Computed values

At the r2SCAN ΔSCF on r2SCAN+rVV10 geometries level, a surface Si atom (bonded to N and 2 Si, and to F of the adsorbate; 1.6 Å below the adsorbate-free surface's top heavy atom) beside reacted F2 (split into 2 × F (on Si)) on Si(100)-(2×1):H,NH₂ with one of each on every dimer and all NH₂ along the same edge of the row (coverage 0.85 per nm²) (remark: other products may be lower) shows a Si 2p3/2 core-level binding energy (CLBE, from the surface's pre-adsorption vacuum level, aligned to one measured peak) of 104.88 eV, a ΔE_B(Si 2p3/2) relative to the substrate line of 1.64 eV, a Si 2p3/2 core-level shift excluding final-state screening, relative to the same line of the substrate of 0.84 eV and a final-state (screening) contribution to the Si 2p3/2 binding energy shift from the substrate line of 0.80 eV.